Calculated properties

compound, space group, system, method, remark, result
monoclinic Ga5AlN5As, Cm, -, r2SCAN-L, -, density of states N(E) averaged over approximately EF ± 0.4 eV 0.039 states/eV per atom
trigonal Mg3Y3PdCuGa, P3, "neutral Y_i defect, cell size N_atoms = 27", HSE12s, -, density of states N(E) averaged over approximately EF ± 0.4 eV 0.541 states/eV per atom
tetragonal YbCr2Si2, I4/mmm, -, PBEsol+SOC, 4f moments left out, density of states N(E) averaged over approximately EF ± 0.4 eV 0.882 states/eV per atom; maximum site-projected spin moment 0.161 μ_B; largest orbital moment magnitude on any atom 0.001 μ_B
Hf3TiSe8, P-3m1, "As substituting for Se (site 3 of 4), 1 in 24", rVV10, -, density of states N(E) averaged over approximately EF ± 0.4 eV 0.177 states/eV per atom
rhombohedral AgAl6, R-3m, -, DFT-r2SCAN, -, density of states N(E) averaged over approximately EF ± 0.4 eV 0.311 states/eV per atom
trigonal TiTa5Al2C4, P-3m1, -, BEEF-vdW, -, density of states N(E) averaged over approximately EF ± 0.4 eV 0.248 states/eV per atom
trigonal In3Cu2Co2Sb3, P3m1, "Ru_Co defect (next to 1 Cu, 1 In and 6 Sb), site fraction 1/6", DFT-r2SCAN, -, density of states N(E) averaged over approximately EF ± 0.4 eV 0.431 states/eV per atom
monoclinic BaPt4Pd8, C2/m, "neutral Pt_i defect, cell size N_atoms = 26", HSE12, -, density of states N(E) averaged over approximately EF ± 0.4 eV 0.618 states/eV per atom